Calculated properties

| formula | symmetry | case | theory | remark | result |
|---|---|---|---|---|---|
| Ta4N5 | I4/m, No. 87 | Al(Ta) defect | optB86b-vdW on r2SCAN geometries | not checked against measurements | Al impurity formation energy, referenced to bulk Al and bulk Ta 0.54 eV |
| Al3Sc | Pm-3m, No. 221 | Ga(Al) defect | r2SCAN meta-GGA | not checked against measurements | Ga impurity formation energy, referenced to bulk Ga and bulk Al -0.06 eV |